DFT results

hydroxylated (0001) slab of wurtzite ZnO (bridging OH: 5.6 nm⁻²), surface Zn atom (bonded to 4 O; 1.3 Å below the adsorbate-free surface's top heavy atom; one of 2 alike) beside intact adsorbed SiH2Cl2, coverage = 0.92/nm2
functional: HSE06 ΔSCF on r2SCAN+rVV10 geometries
remark: its lab check passed, but had no case like this; the slab has an unscreened polarization field; the slab's own field lowers the top's lines by roughly 0.2 eV against the substrate's; at best metastable, as a reacted form is lower; a bond of the surface opens
core-level Zn 2p3/2 binding-energy shift (relative to the substrate's own line): 0.43 eV